Computed values

HSE06 predicts that TiCoAgAl (I-4m2) (remark: doubtful: the cell is unstable against strain in DFT) has a C11 of -130.4 GPa, a C12 of 441.9 GPa, a C13 of 130.8 GPa, a C33 of 180.8 GPa and a C44 of 16.80 GPa.
PET-MAD-S 1.6 (machine-learned potential) gives MgLi₂SiS₄ (Aem2) a speed of sound (shear waves, polycrystal) of 2.887 km/s and an elastic Debye temperature θD of 350.7 K.
PET-OMat-S (machine-learned potential) gives Ag₄In₃Sn₃ (P3m1) a lowest ω_opt(Γ) (< 0 if imaginary) of 31.09 cm^-1.
r2SCAN gives K₄Au₄SnSi (C2) a D_calc of 6.457 g/cm³, an average nearest-neighbor distance of 2.842 Å, a unit-cell edge length a of 10.67 Å, a lattice parameter b of 6.759 Å, a length of lattice vector c of 7.897 Å and a lattice angle β of the conventional cell of 99.98 deg.